Task: estimate the rev-vdW-DF2 result for the reaction 2 MoOF4(g) + 3/2 CH3OH(g) → Mo(s) + MoO2F2(g) + 3/2 CO(g) + 6 HF(g) (remark: this method missed its lab check, putting depositions too far uphill).
Answer: ΔE_rxn (electronic) 4.45 eV, Gibbs free energy of reaction at 200 °C and 1 bar partial pressure of each gas 0.84 eV, Gibbs free energy of reaction at 300 °C and 1 bar partial pressure of each gas 0.16 eV and Gibbs free energy of reaction at 400 °C and 1 bar partial pressure of each gas -0.53 eV

Task: estimate the RPBE//rev-vdW-DF2 result for the net reaction Ru(CH2CHCHCH2)(CO)3(gas) + 2 N2H4(gas) → Ru(solid) + 4 HCN(gas) + 3 CO(gas) + 5 H2(gas) (remark: this method missed its lab check, putting depositions too far uphill).
Answer: ΔE_rxn (electronic) 6.15 eV, Gibbs free energy of reaction at 200 °C and 1 bar partial pressure of each gas -1.32 eV, Gibbs free energy of reaction at 300 °C and 1 bar partial pressure of each gas -2.57 eV and Gibbs free energy of reaction at 400 °C and 1 bar partial pressure of each gas -3.83 eV